Compound	Symmetry	Case	Method	Result
tetragonal Ni5GeGa	P4/mmm	-	HSE06	lowest optical phonon at the zone centre (negative if imaginary) 127.2 cm⁻¹
rhombohedral YGaF6	R-3	using the InGaF6 cell parameters	r²SCAN	lowest optical phonon at the zone centre (negative if imaginary) 132.5 cm⁻¹; mean electronic relative permittivity 2.220; long-wavelength refractive index (mean over directions) 1.490; birefringence (extraordinary less ordinary index) 0.002